amorphous In-Ga mixed oxide with a molar In-to-Ga ratio of 3:1, In atom (bonded to 5 O at 2.08 to 2.22 Å), defect-free, melt-quenched sample 2 / r2SCAN with semicore states (remark: such values missed their lab check, which had only other elements; a learned potential made the glass) / quadrupole coupling C_Q of ¹¹⁵In: 169 MHz